DFT results

We ran hybrid DFT (HSE06) on cubic RbCaCl3 and found that its calculated band-gap energy is 6.39 eV. When LiCd2AsI2 (I-4m2) is calculated with r²SCAN+rVV10, the magnetic moment is 0.00 μB per atom. We ran r²SCAN+rVV10 on Cd2ZrF8·6H2O (C2/c) (remark: without LO-TO splitting) and found that its highest Γ-point phonon frequency is 3478 cm^-1. We ran r²SCAN+rVV10 with independent particles and HSE06's gap on Tc4O11F6 (P-1) and found that its independent-particle electronic dielectric constant is 5.15, its reciprocal dispersive power is 11.0, its difference in optical absorption threshold between polarizations is 0.19 eV, its photovoltaic efficiency limit for an absorber thickness of 500 nm is 2.9 % and its abs. coeff. (589 nm) is 0.00 per μm. We ran DFT (r2SCAN) on K8Sb2S9 (P-3m1) and found that its enthalpy of formation is -1.03 eV atom⁻¹. We ran PBE, from the optical spectrum on LiMgPd2Sb2 (P-4m2) (wavelength: 633, thickness: 10) and found that its conduction-electron plasma energy is 6.30 eV. When PSBr (P21/c) is calculated with r²SCAN+D4, the volume is 26.8 Å³/atom. When NaGeNS (Pmn21) is calculated with r²SCAN+rVV10, the calculated band-gap energy is 0.85 eV. We ran DFT (r2SCAN) on Y2PtZn (Fm-3m) and found that its calculated band-gap energy is 0.00 eV. We ran G0W0 with spin-orbit coupling on LiHS (Ama2) and found that its calculated band-gap energy is 6.27 eV. We ran r²SCAN+rVV10 on YGaAl (P-6m2) and found that its magnetic moment is 0.00 μB per atom. We ran r²SCAN+rVV10 on KGeH3 (R3m) and found that its calculated band-gap energy is 3.01 eV.